Compound, Symmetry, Case, Functional, Specific surface energy [J m⁻²], experimental value
quartz-type GeO2, -, "(0001) facet, t_film = 5.7 Å", DFT-PBEsol, 1.78, -
CuSe2, Pa-3, "(001) surface, 12.1 Å film", PET-OMat-S (machine-learned potential), 0.15, -
intermetallic NbW4, No. 139, "(110) facet, t_film = 6.7 Å", DFT-r2SCAN, 3.41, -
cadmium oxide CdO, No. 216, "(110) facet, t_film = 9.0 Å", MACE-MPA-0 (machine-learned potential), 0.72, "CdO (Fm-3m): mean surface energy = 0.5 J/m² (rough surface enthalpy from heat of dissolution of powder, heat of solution calorimetry)"